DFT results

Q: What does LAK on r²SCAN geometries give for an O atom (bonded to 4 In; 3.25 Å from the defect) at an O vacancy holding two H (charge 0; as two H on metals; the missing O was bonded to 4 In; nearest metals In at 2.0 Å, In at 2.2 Å, In at 2.3 Å, In at 2.6 Å and In at 3.7 Å) in amorphous In2O3 (remark: such values missed their lab check; a learned potential made the glass; the sign means little, as η is near 1)?
A: The C_Q (e²qQ/h) of ¹⁷O is -1.83 MHz.

Task: estimate the LAK on r²SCAN geometries result for an O atom (bonded to 1 Ga and 2 Zn; 3.85 Å from the defect) at an O vacancy (charge +2; the missing O was bonded to 1 Ga and 2 Zn; nearest metals Ga at 2.5 Å, Zn at 2.8 Å, Zn at 2.9 Å, In at 3.0 Å and Ga at 3.7 Å) in low-density a-InGaZnO4 model with ρ = 4.75 g·cm⁻³ (remark: such values missed their lab check; a learned potential made the glass).
Answer: C_Q (e²qQ/h) of ¹⁷O 4.07 MHz

Q: What does r2SCAN give for an O atom (bonded to 3 In; 3.99 Å from the defect) at interstitial H (charge -1; as a hydroxyl; nearest metals Ga at 2.4 Å, Zn at 2.5 Å, In at 2.6 Å, Zn at 2.7 Å and Ga at 3.1 Å) in non-crystalline In–Ga–Zn oxide with [In]:[Ga]:[Zn] = 2:1:1 (remark: such values missed their lab check; a learned potential made the glass; metals trap two of the electrons, and in HSE06 such forms are almost never as stable as charge +1; includes a lasting rearrangement of the glass; the sign means little, as η is near 1)?
A: The C_Q (e²qQ/h) of ¹⁷O is 5.12 MHz and the quadrupole asymmetry parameter η is 0.93.

Q: What does r²SCAN with semicore states give for an O atom (bonded to 1 Ga and 2 Zn at 1.83 to 1.95 Å) in non-crystalline In–Ga–Zn oxide with [In]:[Ga]:[Zn] = 1:1:2 (defect-free, quenched sample 1) (remark: such values missed their lab check; a learned potential made the glass; the sign means little, as η is near 1)?
A: The C_Q (e²qQ/h) of ¹⁷O is -2.44 MHz.

Task: estimate the LAK on r²SCAN geometries result for an O atom (bonded to 1 In and 2 Ga; 3.46 Å from the defect) at interstitial H (charge -1; as H on metal; nearest metals Zn at 1.6 Å, Ga at 1.8 Å, Ga at 2.7 Å, Ga at 3.4 Å and Ga at 3.4 Å) in non-crystalline In–Ga–Zn oxide with [In]:[Ga]:[Zn] = 1:4:1 (remark: such values missed their lab check; a learned potential made the glass; usually not the lowest form at this charge).
Answer: C_Q (e²qQ/h) of ¹⁷O 3.27 MHz

Task: estimate the LAK on r²SCAN geometries result for an O atom (bonded to 3 In at 2.03 to 2.17 Å) in amorphous ternary oxide containing indium and zinc in a mole ratio of 1 to 1 (defect-free, quenched sample 1) (remark: such values missed their lab check; a learned potential made the glass).
Answer: C_Q (e²qQ/h) of ¹⁷O 5.63 MHz

Task: estimate the r2SCAN result for an O atom (of a hydroxyl; neighbours Ga at 1.90 Å (which has 4 O), Zn at 2.14 Å (4 O), Zn at 2.33 Å (4 O); H at 0.989 Å; 0.99 Å from the defect) at interstitial H (charge +1; as a hydroxyl; nearest metals Ga at 2.4 Å, Ga at 2.6 Å, Zn at 2.6 Å, Zn at 2.6 Å and Zn at 2.6 Å) in amorphous ternary oxide containing gallium and zinc in a mole ratio of 1 to 1 (remark: such values missed their lab check; a learned potential made the glass; includes a lasting rearrangement of the glass).
Answer: C_Q (e²qQ/h) of ¹⁷O -5.29 MHz and quadrupole asymmetry parameter η 0.12

Task: estimate the HSE06 on r²SCAN geometries result for an O atom (bonded to 1 In and 2 Zn at 1.88 to 2.12 Å) in non-crystalline In–Ga–Zn oxide with [In]:[Ga]:[Zn] = 1:3:2 (defect-free, quenched sample 2) (remark: such values missed their lab check; a learned potential made the glass).
Answer: C_Q (e²qQ/h) of ¹⁷O 6.17 MHz

Task: estimate the LAK on r²SCAN geometries result for an O atom (bonded to 1 In and 3 Zn; 2.91 Å from the defect) at an O vacancy holding two H (charge +2; as one H on metal and a hydroxyl; the missing O was bonded to 1 In and 3 Zn; nearest metals Zn at 1.9 Å, Zn at 1.9 Å, In at 2.4 Å, Zn at 2.5 Å and Zn at 3.0 Å) in amorphous ternary oxide containing indium and zinc in a mole ratio of 1 to 3 (remark: such values missed their lab check; a learned potential made the glass).
Answer: C_Q (e²qQ/h) of ¹⁷O -1.29 MHz

Q: What does HSE06 on r²SCAN geometries give for an O atom (of a hydroxyl; neighbours Ga at 1.86 Å (which has 5 O), Zn at 2.17 Å (4 O), Zn at 2.28 Å (4 O); H at 0.993 Å; 0.99 Å from the defect) at interstitial H (charge -1; as a hydroxyl; nearest metals Ga at 2.4 Å, Zn at 2.5 Å, Zn at 2.5 Å, Zn at 2.6 Å and Zn at 3.0 Å) in amorphous ternary oxide containing gallium and zinc in a mole ratio of 1 to 2 (remark: such values missed their lab check; a learned potential made the glass; it may ionize in a larger cell; metals trap two of the electrons, and in HSE06 such forms are almost never as stable as charge +1)?
A: The C_Q (e²qQ/h) of ¹⁷O is 6.21 MHz and the quadrupole asymmetry parameter η is 0.70.

Task: estimate the r2SCAN result for an O atom (bonded to 2 In and 1 Ga; 3.09 Å from the defect) at an O vacancy holding one H (charge -1; as H on metal; the missing O was bonded to 2 In and 1 Ga; nearest metals In at 1.9 Å, In at 2.1 Å, Ga at 2.9 Å, In at 3.1 Å and Ga at 3.2 Å) in non-crystalline In–Ga–Zn oxide with [In]:[Ga]:[Zn] = 4:2:3 (remark: such values missed their lab check; a learned potential made the glass; it may ionize in a larger cell; metals trap two of the electrons, and in HSE06 such forms are almost never as stable as charge +1; includes a lasting rearrangement of the glass).
Answer: C_Q (e²qQ/h) of ¹⁷O 5.23 MHz and quadrupole asymmetry parameter η 0.14

Task: estimate the r2SCAN result for an O atom (bonded to 3 Ga; 2.66 Å from the defect) (the lower in coupling of 2 such) at an O vacancy holding one H (charge +1; as H on metal; the missing O was bonded to 3 Ga; nearest metals Ga at 1.7 Å, Ga at 1.9 Å, Ga at 2.5 Å, Ga at 3.1 Å and Ga at 3.5 Å) in am-Ga2O3 (remark: such values missed their lab check; a learned potential made the glass).
Answer: C_Q (e²qQ/h) of ¹⁷O 3.58 MHz and quadrupole asymmetry parameter η 0.52

Task: estimate the LAK on r²SCAN geometries result for an O atom (bonded to 2 Ga and 1 Zn; 3.11 Å from the defect) at interstitial H (charge -1; as H on metal; nearest metals Zn at 1.7 Å, Ga at 1.7 Å, Zn at 3.1 Å, Ga at 3.2 Å and Zn at 3.2 Å) in amorphous ternary oxide containing gallium and zinc in a mole ratio of 5 to 1 (remark: such values missed their lab check; a learned potential made the glass; usually not the lowest form at this charge; includes a lasting rearrangement of the glass).
Answer: C_Q (e²qQ/h) of ¹⁷O 4.37 MHz

Task: estimate the LAK on r²SCAN geometries result for an O atom (bonded to 4 In; 2.80 Å from the defect) at an O vacancy holding two H (charge +2; as one H on metal and a hydroxyl; the missing O was bonded to 3 In; nearest metals In at 2.1 Å, In at 2.1 Å, In at 2.3 Å, In at 3.4 Å and In at 3.6 Å) in amorphous ternary oxide containing indium and zinc in a mole ratio of 5 to 1 (remark: such values missed their lab check; a learned potential made the glass; includes a lasting rearrangement of the glass).
Answer: C_Q (e²qQ/h) of ¹⁷O 1.18 MHz

Q: What does LAK on r²SCAN geometries give for an O atom (bonded to 3 In and 1 Ga at 1.87 to 2.34 Å) in amorphous In-Ga-Zn oxide (In:Ga:Zn = 3:1:1) (defect-free, quenched sample 4) (remark: such values missed their lab check; a learned potential made the glass)?
A: The C_Q (e²qQ/h) of ¹⁷O is 2.46 MHz.

Q: What does LAK on r²SCAN geometries give for an O atom (neighbours In at 2.17 Å (which has 4 O), In at 2.20 Å (6 O), In at 2.21 Å (5 O), In at 2.42 Å (5 O); 2.63 Å from the defect) at an O vacancy (charge 0; the missing O was bonded to 3 In; nearest metals In at 1.8 Å, In at 2.2 Å, In at 2.3 Å, In at 2.8 Å and Ga at 3.8 Å) in amorphous ternary oxide containing indium and gallium in a mole ratio of 3 to 1 (remark: such values missed their lab check; a learned potential made the glass)?
A: The C_Q (e²qQ/h) of ¹⁷O is -2.92 MHz and the quadrupole asymmetry parameter η is 0.78.

Q: What does r2SCAN give for an O atom (bonded to 1 Ga and 3 Zn; 3.24 Å from the defect) at interstitial H (charge +1; as a hydroxyl; nearest metals Zn at 2.4 Å, Zn at 2.5 Å, Zn at 2.7 Å, Ga at 2.9 Å and In at 2.9 Å) in non-crystalline In–Ga–Zn oxide with [In]:[Ga]:[Zn] = 1:3:6 (remark: such values missed their lab check; a learned potential made the glass; the sign means little, as η is near 1)?
A: The C_Q (e²qQ/h) of ¹⁷O is 3.62 MHz and the quadrupole asymmetry parameter η is 0.94.

Task: estimate the HSE06 on r²SCAN geometries result for an O atom (bonded to 3 In and 1 Ga at 1.93 to 2.61 Å) in non-crystalline In–Ga–Zn oxide with [In]:[Ga]:[Zn] = 4:1:1 (defect-free, quenched sample 3) (remark: such values missed their lab check; a learned potential made the glass).
Answer: C_Q (e²qQ/h) of ¹⁷O 5.08 MHz

Q: What does HSE06 on r²SCAN geometries give for an O atom (bonded to 3 In and 1 Ga; 3.59 Å from the defect) at an O vacancy (charge 0; the missing O was bonded to 2 In and 1 Ga; nearest metals In at 1.7 Å, In at 1.8 Å, Ga at 2.4 Å, In at 3.0 Å and Ga at 3.4 Å) in amorphous In-Ga-Zn oxide (In:Ga:Zn = 3:2:1) (remark: such values missed their lab check; a learned potential made the glass)?
A: The C_Q (e²qQ/h) of ¹⁷O is -2.37 MHz.

Q: What does LAK on r²SCAN geometries give for an O atom (bonded to 1 In, 1 Ga and 1 Zn; 3.28 Å from the defect) at an O vacancy (charge 0; the missing O was bonded to 1 In, 1 Ga and 1 Zn; nearest metals Ga at 1.6 Å, Zn at 1.6 Å, In at 2.0 Å, In at 3.5 Å and Ga at 3.6 Å) in amorphous In-Ga-Zn oxide (In:Ga:Zn = 2:1:2) (remark: such values missed their lab check; a learned potential made the glass; the sign means little, as η is near 1)?
A: The C_Q (e²qQ/h) of ¹⁷O is 3.60 MHz.

Task: estimate the HSE06 on r²SCAN geometries result for an O atom (bonded to 1 In, 1 Ga and 2 Zn; 2.87 Å from the defect) at an O vacancy (charge 0; the missing O was bonded to 1 In, 1 Ga and 1 Zn; nearest metals In at 1.1 Å, Zn at 1.8 Å, Ga at 2.9 Å, Zn at 3.1 Å and Zn at 3.3 Å) in non-crystalline In–Ga–Zn oxide with [In]:[Ga]:[Zn] = 1:1:4 (remark: such values missed their lab check; a learned potential made the glass).
Answer: C_Q (e²qQ/h) of ¹⁷O 3.51 MHz

Q: What does r2SCAN give for an O atom (bonded to 2 In and 1 Ga; 3.49 Å from the defect) at interstitial H (charge -1; as H on metal; nearest metals In at 1.7 Å, In at 3.1 Å, In at 3.2 Å, Ga at 3.4 Å and Ga at 3.5 Å) in non-crystalline In–Ga–Zn oxide with [In]:[Ga]:[Zn] = 2:2:1 (remark: such values missed their lab check; a learned potential made the glass; usually not the lowest form at this charge; includes a lasting rearrangement of the glass)?
A: The C_Q (e²qQ/h) of ¹⁷O is 5.48 MHz and the quadrupole asymmetry parameter η is 0.54.

Task: estimate the HSE06 on r²SCAN geometries result for an O atom (neighbours Zn at 1.98 Å (which has 4 O), In at 2.14 Å (5 O), In at 2.20 Å (5 O), In at 2.27 Å (6 O); 2.69 Å from the defect) at an O vacancy holding one H (charge +1; as H on metal; the missing O was bonded to 3 In and 1 Ga; nearest metals Ga at 1.8 Å, In at 2.2 Å, In at 2.3 Å, In at 2.3 Å and In at 3.4 Å) in non-crystalline In–Ga–Zn oxide with [In]:[Ga]:[Zn] = 5:1:3 (remark: such values missed their lab check; a learned potential made the glass).
Answer: C_Q (e²qQ/h) of ¹⁷O 2.90 MHz and quadrupole asymmetry parameter η 0.54

Q: What does LAK on r²SCAN geometries give for an O atom (bonded to 4 In; 3.82 Å from the defect) at an O vacancy holding one H (charge +1; as H on metal; the missing O was bonded to 3 In; nearest metals In at 2.1 Å, In at 2.2 Å, In at 2.3 Å, In at 3.5 Å and In at 3.8 Å) in amorphous In-Ga-Zn oxide (In:Ga:Zn = 10:1:1) (remark: such values missed their lab check; a learned potential made the glass)?
A: The C_Q (e²qQ/h) of ¹⁷O is 1.43 MHz.